DFT results

Nb2AlC MAX phase in P6_3/mmc by r²SCAN + Boltzmann transport with electron-phonon scattering (remark: this method missed its lab check on Hall coefficients for a constant mean free path; so anisotropic that a polycrystal's value can lie far from the mean) → ordinary RH (B ∥ a, B → 0, 295 K) -4.01 ×10⁻¹⁰ m³/C, low-field ordinary Hall coefficient RH at 295 K for B ∥ c -0.427 ×10⁻¹⁰ m³/C, low-field ordinary Hall constant at 295 K, averaged over field directions (positive if hole-like) -2.81 ×10⁻¹⁰ m³/C, phonon-limited Hall mobility at 295 K from direction-averaged transport coefficients 17 cm² V⁻¹ s⁻¹
gaseous BMeI2, name: diiodo(methyl)borane by ωB97X-D3(BJ) → ZPVE 1.131 eV, lowest harmonic frequency 62 cm⁻¹, maximum harmonic vibrational wavenumber 3164 cm⁻¹
rutile tin(IV) oxide, point defect Os_Sn, charge +2, atom: Sn with 6 O at 2.04 to 2.25 Å, 3.8 Å from the defect by r²SCAN ΔSCF (remark: such values missed their lab check, which had only other elements) → EB(Sn 3d) − EB(Sn 3d, perfect crystal) 0.76 eV, Sn 3d BE shift due to initial-state effects, relative to the perfect lattice 0.82 eV, final-state term of the Sn 3d CLS (referenced to the defect-free bulk) -0.06 eV
In-Ga-Zn oxide (amorphous, 1:3:6 metal atomic ratio), Zn atom (bonded to 4 O at 1.93 to 2.21 Å), defect-free, quenched sample 3 by LAK on r²SCAN geometries (remark: such values missed their lab check; a learned potential made the glass) → nuclear quadrupole coupling constant C_Q of ⁶⁷Zn 34.6 MHz
interstitial O in amorphous In-Ga-Zn oxide (In:Ga:Zn = 3:1:1), mean over sites, Fermi level at the conduction band minimum, against ½O2 by HSE06 (remark: a learned potential made the glass; not checked against measurements, and a related check on crystals missed) → defect formation energy E^f[X^q] for q = 0 0.83 eV, defect formation energy E^f[X^q] for q = -2 -0.39 eV
aqueous-phase hydrolysis of the Ge-O linkage by water in the Ge(OH)2F-OGe(OH)3 cluster representing GeO2, 3 further explicit waters, in pure water, associative path by ωB97M-V/SMD//B3LYP-D4 (remark: this method missed its lab check; the change with temperature is unreliable) → largest free energy barrier at 80 °C measured from the reactants or any preceding minimum 30.2 kJ mol⁻¹, log10 of the pseudo-first-order Eyring rate constant per bond in s⁻¹ at 80 °C in pure water 8.4, largest free energy barrier at 160 °C measured from the reactants or any preceding minimum 46.0 kJ mol⁻¹, log10 of the pseudo-first-order Eyring rate constant per bond in s⁻¹ at 160 °C in pure water 7.4
amorphous In-Ga-Zn oxide (In:Ga:Zn = 4:1:1), O atom (bonded to 2 In and 2 Ga; 3.69 Å from the defect) at an O vacancy (charge 0; the missing O was bonded to 3 In and 1 Zn; nearest metals In at 1.7 Å, In at 2.1 Å, Zn at 2.3 Å, In at 2.4 Å and Zn at 3.3 Å) by r2SCAN (remark: not checked against measurements; a learned potential made the glass; it may ionize in a larger cell; with the core hole its sign may differ) → ΔEB(O 1s, initial state) with respect to the pristine-film O average 0.54 eV, O 1s BE shift (initial state only, same atom, defective minus pristine) 0.01 eV
Al(C2H5)3Br(a) → Al(C2H5)3(a) + Br(a) on Al3Sc(111)-Al/Sc by harmonic transition-state theory on rev-vdW-DF2 (remark: this method missed its lab check on barriers; no saddle was found on the path) → log₁₀ of the forward rate constant kf (s⁻¹) at 200 °C 12.5, log₁₀ of the forward rate constant kf (s⁻¹) at 300 °C 12.6, log₁₀ of the forward rate constant kf (s⁻¹) at 400 °C 12.7, log10 of the reverse rate coefficient in s⁻¹ per surface site at 300 °C, for unit coverages of the reacting species 9.2
amorphous InGaZnO4 with a low mass density of 5.53 g cm⁻³, Zn atom (bonded to 4 O; 3.24 Å from the defect) at an O vacancy holding one H (charge -1; as H on metal; the missing O was bonded to 1 Ga and 2 Zn; nearest metals Zn at 1.8 Å, Zn at 2.5 Å, Ga at 2.7 Å, Zn at 3.4 Å and Ga at 3.8 Å) by r2SCAN (remark: not checked against measurements; a learned potential made the glass; metals trap two of the electrons, and in HSE06 such forms are almost never as stable as charge +1; without the cell's charged background, about 0.2 eV higher per unit of positive charge; with the core hole its sign may differ) → ΔEB(Zn 1s, initial state) with respect to the pristine-film Zn average -0.26 eV, Zn 1s BE shift (initial state only, same atom, defective minus pristine) 0.15 eV
thermal ALD of RhSi on Si-terminated MnP-type RhSi(011) (axes b < a < c) from Rh(acac)3, then SiCl4, then H2, doses: 10 Pa for 2 s then 100 Pa for 10 s then 100 Pa for 10 s, with 5 s purges, acac: acetylacetonate by a mean-field microkinetic model on optB88-vdW//rev-vdW-DF2 (worse than guessing on published processes) (remark: this model missed its lab check; growth from the precursor alone may be false; the model has no sink for the precursor's carbon, so any that stays limits growth; no growth of RhSi, with solid C favoured; that may be false, as this functional puts deposition too far uphill) → net growth per cycle of rhodium at a deposition temperature of 100 °C 0.00 atoms/nm², net growth per cycle of silicon at a deposition temperature of 100 °C 0.00 atoms/nm²
reaction CH3C(CH2)C(CH3)CH2O* → dmbd* + O* on Ru(10-15), dmbd: 2,3-dimethylbutadiene by harmonic transition-state theory on rev-vdW-DF2 (remark: this method missed its lab check on barriers) → log₁₀ of the forward rate constant kf (s⁻¹) at 200 °C 5.3, log₁₀ of the forward rate constant kf (s⁻¹) at 300 °C 6.7, log₁₀ of the forward rate constant kf (s⁻¹) at 400 °C 7.7, log10 of the reverse rate coefficient in s⁻¹ per surface site at 300 °C, for unit coverages of the reacting species -5.2
H-covered 3C-SiC(001)-2×1, reaction CH3(g) + H* → CH4(g) (abstraction by a radical) at a surface Si atom, 1.52 nm² cell by rev-vdW-DF2//r²SCAN+rVV10 (remark: not checked against measurements) → E_ads before reaction (negative = bound) -0.15 eV, reaction energy ΔE, separated reactants → separated products -1.09 eV, E_rxn with the gaseous product still adsorbed, relative to the separated reactants -1.19 eV, desorption energy E_des (gaseous product) 0.10 eV
beta-trisilicon tetranitride in P6_3/m, point defect Rh_Si, net spin 0 μB at charge +1 and 1 μB at charge 0 by HSE06 (remark: such barriers missed their lab check, and real ones can be far lower) → classical activation energy for hole capture at charge 0, from the CC diagram 0.08 eV, nonradiative hole capture barrier in the Marcus approximation, charge state 0 before capture 0.06 eV
gas-phase reaction of MoCl4 with NH3 giving the oxidative-addition product MoH(NH2)Cl4 by ωB97X-D3(BJ) (remark: a species has a lower, rearranged form) → q_Hirshfeld(Mo) in the product 0.66 e
Ge(111), with one H on each top Ge atom, etch step (*Ge)3GeH + H2O(g) + H2O(g) → (*Ge)2GeH(OH) + *GeH + H2O(g) (H2O breaking the Ge-Ge back bond, with a second H2O as the proton's relay), 1.25 nm² cell by transition-state theory on HSE06-D3(BJ)//r²SCAN+rVV10 with a ωB97M-V cluster correction (remark: r2SCAN+rVV10 missed its lab check on barriers) → log10 of the rate constant in s⁻¹ for passage from the adsorbed state through the TS at 25 °C -36.2, log10 of the rate constant in s⁻¹ for passage from the adsorbed state through the TS at 250 °C -16.6, log10 of the rate constant in s⁻¹ for passage from the adsorbed state through the TS at 600 °C -6.2
orthorhombic Pca21 HfO2 in which Y atoms clustered next to one another take 12.5% of the metal sites and 3.12% of the O atoms are removed to balance the charge, stress-free, Hf28Y4O62 cell by r2SCAN (remark: not checked against measurements) → unit-cell dimension a 5.251 Å, b 5.075 Å, c 5.119 Å
bare W(110), reaction Mo(NMe2)4 → C8H23MoN4* + H* (by C-H scission; Mo(NMe2)4 = tetrakis(dimethylamido)molybdenum) at a full inhibitor layer of butanethiol (bound by BuSH → C4H9* + S* + ½ H2; 2.7 per nm²), less one molecule per cell,, 1.48 nm² cell by optB88-vdW//r²SCAN+rVV10 (remark: not checked against measurements) → reaction energy to the adsorbed products, relative to the separated reactants -1.37 eV
initially pristine wurtzite ZnO(10-10) with HCl adsorbed at 3.0 nm⁻², 1.34 nm² cell by r²SCAN+rVV10 (remark: from a provisional projection) → mean ICOHP of the intact Zn–O back bonds before modification, for surface Zn bonded to 1 Cl of the added atoms -2.41 eV, final-state average ICOHP of the unbroken back bonds to O of surface Zn atoms having 1 added Cl neighbors -1.95 eV
molybdenum in Im-3m, W impurity on the (110) surface, unreconstructed, with the step along [1-11], on the vicinal (5 4 -1) surface with terraces 11.5 Å wide, one W per 8.1 Å of step, with W in place of a top-layer Mo atom at the step's foot by PBEsol → vertical position with respect to the bulk-terminated step edge (positive upward) -2.18 Å, lateral offset from the unrelaxed step edge toward the lower terrace 1.32 Å, shortest W-Mo interatomic distance 2.63 Å
hydroxylated α-cristobalite SiO2(101) with 4.9 single silanols per nm², reaction O-H* + Hf(OiPr)4 → O-Hf(OiPr)3* + iPrOH (first ligand exchange), 1.63 nm² cell by r²SCAN+rVV10 (remark: not checked against measurements) → E_ads before reaction (negative = bound) -1.69 eV, reaction energy ΔE, separated reactants → separated products -1.42 eV, E_rxn with the gaseous product still adsorbed, relative to the separated reactants -2.33 eV, desorption energy E_des (gaseous product) 0.91 eV
nickel monoaluminide in Pm-3m, C atoms randomly occupying interstitial sites, 11.8 per 100 lattice sites, begun on the site that a DFT search chose by PBEsol (remark: the interstitials may not be on their most stable site; many interstitials left their starting site; the lattice partly rebuilt itself on relaxing; a cell changed shape, which a film might not allow; not fully relaxed) → density 5.73 g/cm3, volumetric strain with respect to the ideal crystal with an equal number of sites (error bar of at least 0.5 percentage points) 9.6 %
amorphous In-Zn oxide (In:Zn = 1:1), O atom (bonded to 4 In; 3.77 Å from the defect) at interstitial H (charge -1; as H on metal; nearest metals Zn at 1.7 Å, Zn at 1.8 Å, In at 2.8 Å, Zn at 2.9 Å and Zn at 3.1 Å) by r2SCAN (remark: such values missed their lab check; a learned potential made the glass; usually not the lowest form at this charge) → ¹⁷O NMR quadrupolar coupling parameter C_Q 1.37 MHz, η (EFG) 0.45
Sr-doped tetragonal (P42/nmc) ZrO2 with Sr on 3.12% of cation sites and compensating vacancies on 1.56% of O sites, clamped to the polar phase's (111) plane at -2% biaxial strain, in its own lowest orientation, one quasi-random Zr31SrO63 cell by r2SCAN (remark: not checked against measurements; the tetragonal cell is distorted, and is tetragonal only on average) → mean electronic dielectric constant 4.95
Si0.5Ge0.5(100)-(2×1) with its dimer atoms each bearing one Cl, etch step (*Si)SiCl3 → *SiCl + SiCl2(g) (SiCl2 leaving; once the site has reacted with 2 Cl2), 1.22 nm² cell by RPBE//r²SCAN+rVV10 (remark: r2SCAN+rVV10 missed its lab check on desorption; includes the strain of a crowded layer; one random arrangement of the alloy) → reaction energy to the separated products -0.56 eV